Calculated properties

We ran DD-r²SCANH on GaScIn2N4 [C2/m] and found that its calculated smallest direct gap is 2.519 eV.
We ran GW (G₀W₀@r²SCAN) on CsRbGeBr4 [No. 107] (+2% biaxial strain in the (110) plane) and found that its calculated smallest direct gap is 2.294 eV.
When Rb3NaAuICl2 [Pm] (+1.5% shear strain between [100] and [010]) is calculated with DFT-PBEsol, the calculated smallest direct gap is 3.195 eV.
When ZnC4H4O4 [No. 5] is calculated with r²SCAN+D3(BJ)-ATM, the calculated smallest direct gap is 5.744 eV.
When YAlO3 [No. 161] (on the lattice of BiAlO3) is calculated with DD-RSH-CAM, the calculated smallest direct gap is 8.265 eV.
We ran DFT-HSE06 on chalcopyrite ZnGeAs2 and found that its calculated smallest direct gap is 1.055 eV. When ZnGeAs2 (I-42d) is measured, the band gap is 1.15 eV (chalcopyrite, 300 K).
We ran DSH on C2H6Zn [P21/c] (at 2 GPa) and found that its calculated smallest direct gap is 7.174 eV.
When Y2ZnGeO6 [No. 148] is calculated with DD-RSH-CAM, the calculated smallest direct gap is 7.208 eV.
We ran DFT-HSE06 on alpha-PbO2 [No. 60] (+0.5% uniaxial strain along [100]) and found that its calculated smallest direct gap is 0.351 eV, its strain energy is 0.115 meV atom⁻¹ and its longitudinal stress in uniaxial tension (+) or compression (−) is 0.510 GPa.
We ran DD-RSH-CAM on Ir4S3OCl4 [No. 156] and found that its calculated smallest direct gap is 2.833 eV.
When AgLi2LaP2 [No. 164] (-3% uniaxial strain along [0001]) is calculated with GW (G₀W₀@r²SCAN), the calculated smallest direct gap is 0.710 eV.
When InAl3N4 [P3m1] is calculated with DFT-r2SCAN, the calculated smallest direct gap is 1.828 eV.